Computed values

formula  system  method  remark  result
wet-etch step in which aqueous HF2⁻ breaks the Si-O bond of the SiO2 cluster model Si(OSiH3)2(OH)-OSiH3  microsolvated by 3 extra waters, 1 mol/L etchant, associative route  LC-ωPBE-D3(BJ)/SMD//B3LYP-D4  this method missed its lab check  free energy of the product complex with respect to the isolated reactants at 25 °C 30.1 kJ mol⁻¹
non-crystalline InGaZnO4 formed by cooling at 3 kelvin per picosecond  Ga atom (bonded to 5 O at 1.85 to 2.04 Å), sample 5, generated by quenching, no defect introduced  r2SCAN with semicore states  such values missed their lab check; a learned potential made the glass  ⁷¹Ga quadrupole coupling constant (C_Q) 12.5 MHz
pristine Cu(111)  bis(ethylcyclopentadienyl)ruthenium adsorbed on a full inhibitor layer of butylamine (bound by BuNH2 → C4H10N* + ½ H2; 6.1 per nm²), 1.48 nm² supercell  r2SCAN+rVV10  -  shortest distance from the molecule's C to an inhibitor's H 2.77 angstrom; elevation of the precursor's Ru above the highest non-hydrogen atom of the undisturbed layer 4.8 angstrom; Bader charge of the adsorbate 0.01 e
reaction Hf(N(CH3)2)(NH3)* → Hf(N(CH3)2)* + NH3* on Hf/N-terminated HfN(100)  -  rev-vdW-DF2  this method puts whole depositions too far uphill; the program warned about an electronic state  reaction energy at infinite separation of the adsorbed species 0.10 eV